DFT results

We ran MACE-MPA-0 (machine-learned potential) on CdZnAl₂Ga₂O₈ [Imm2] and found that its shear modulus (Hill average) is 68.17 GPa, its Young's modulus (Hill average) is 179.7 GPa, its highest zone-centre vibration of the computed cell is 737.0 cm⁻¹, its energy of mixing from CdZnGa4O8 and CdZnAl4O8 in the F-43m structure is 6.257 meV/atom, its Poisson's ratio (Hill average) is 0.318 and its longitudinal speed of sound in a polycrystal is 6.833 km/s.
When Bi2Se3 (R-3m) is measured, the Young's modulus is 110.2 GPa (Se-deficient, Bi-rich, c-axis-oriented film on InP(111), nanoindentation). When rhombohedral Bi₂Se₃ is calculated with GFN1-xTB (tight binding), the shear modulus (Hill average) is 17.65 GPa, the Young's modulus (Hill average) is 47.38 GPa, the elastic constant C11 is 87.05 GPa, the elastic constant C12 is 37.89 GPa, the elastic constant C13 is 38.13 GPa and the elastic constant C33 is 57.68 GPa.
We ran PET-OMAD-S (machine-learned potential) on AlGa3As4 [Pm-3m] and found that its shear modulus (Hill average) is 25.24 GPa, its Young's modulus (Hill average) is 68.14 GPa and its energy of mixing from AlAs and GaAs in the Fm-3m structure is 1.624 meV/atom.
When Sn₂GeSi₅ [R3m] is calculated with MACE-MPA-0 (machine-learned potential), the shear modulus (Hill average) is 31.02 GPa, the Young's modulus (Hill average) is 81.42 GPa, the elastic constant C11 is 116.3 GPa, the elastic constant C12 is 51.56 GPa, the elastic constant C13 is 46.42 GPa and the elastic constant C33 is 128.9 GPa.